1. epsilon-Ag2V4O11, Sr substituting for Ag: r2SCAN with HSE06 band edges transition level above valence band (+1/0) 1.87 eV, transition level below conduction band (+1/0) 0.03 eV
2. Nd2CoMnO6 [#14], (10-1)-oriented surface, outermost layer O, subsurface O, O and Nd2CoMn, from the bulk band edges: r2SCAN+U (remark: 4f levels left out) electron affinity 3.98 eV
3. Li3BN2 [P21/c], Si on B's site: DD-RSH-CAM transition level above valence band (+1/-1) 3.64 eV, transition level below conduction band (+1/-1) 2.28 eV, transition level above valence band (-1/-2) 5.45 eV, transition level below conduction band (-1/-2) 0.48 eV, transition level above valence band (-2/-3) 5.67 eV, transition level below conduction band (-2/-3) 0.25 eV
4. corundum-type Mg4Ta2O9, Mg self-interstitial, in the growth regime where the defect forms most readily: r2SCAN with HSE06 band edges (remark: further charges may be stable) formation energy with Fermi level in mid gap -0.66 eV